formula	space group	system	theory	result
Al2WO6 (aluminum tungsten oxide)	P-31m	-	r2SCAN meta-GGA	mean longitudinal polar phonon 100 meV
rhombohedral strontium uranate	-	at a temperature of 600 K	r2SCAN meta-GGA	lattice thermal conductivity (a) 4.2 W/(m K); lattice thermal conductivity (b) 4.2 W/(m K); lattice thermal conductivity (c) 4.3 W/(m K)